## tetragonal BrCs2N3 [P4/mbm, No. 127]
r²SCAN+rVV10 results
magnetization M: 0.00 μ_B/atom